DFT results

| Crystal | Symmetry | Case | Method | Remark | E<sub>f</sub> [eV atom⁻¹] | observed |
|---|---|---|---|---|---|---|
| LuInTe<sub>2</sub> | I4/mcm | - | vdW-DF-C09 | doubtful: it includes the strain energy of another functional's geometry | -0.73 | - |
| ThO<sub>2</sub> | P4<sub>2</sub>/mnm | - | DFT-PBEsol | - | -3.73 | ThO2 (fluorite, Fm-3m): formation enthalpy = -293 kcal/mol, or -4.24 eV/atom (298 K) |
| TiTaNi<sub>4</sub> | F-43m | - | MACE-MPA-0 (machine-learned potential) | - | -0.29 | - |
| KNa<sub>4</sub>CuSb<sub>2</sub> | R-3m | - | DFT-PBEsol | - | -0.34 | - |
| GaAlNAs | P3m1 | - | PET-OMAD-S (machine-learned potential) | - | -0.38 | - |
| ZrPd3Si3Ge | Pm | - | PET-MAD-S 1.6 (machine-learned potential) | - | -0.42 | - |
| ordered Ba<sub>0.5</sub>Sr<sub>0.5</sub>RuO<sub>3</sub> | Pmma | Pmma order with 67% unlike pairs | DFT-PBEsol | - | -1.85 | - |
| BaPbHf<sub>2</sub>O<sub>6</sub> | Cm | - | DFT-r2SCAN | doubtful | -3.20 | - |